tetragonal S3Sr(101) slab (space group P-42_1m, tetragonal), S termination above Sr by DFT (r2SCAN) → change in distance of the outermost S atoms from the slab midplane on relaxation 0.05 angstrom
KY3F10 (space group Fm-3m), interstitial H by hybrid DFT (HSE06) → (+/−) defect level above the top of the valence band 6.01 eV, (+/−) defect level below the bottom of the conduction band 3.15 eV
palmierite-type Ba3O8V2 by DFT (r2SCAN) → E_form -3.1 eV per atom
rhombohedral In2S3 (space group R-3c, rhombohedral), indium vacancy migration, ion charge: 3, path: the easiest by HSE06 on a learned potential's paths → migration energy 1.07 eV